First-principles data

r²SCAN gives CdPdCl₄ (P4̄2c) an atomic volume of 27 A^3/atom. HSE gives InAlO₃ (C2/m) a computed band gap Eg of 4.3 eV. r²SCAN gives HfTiMn₂Al₂ (Imm2) an E_form of -0.4 eV per atom. r²SCAN+rVV10 predicts that BaCdO₂ (P3₁21) has a volumetric mass density of 6.06 g/cm³ and a crystal binding energy relative to isolated atoms of 4.34 eV per atom.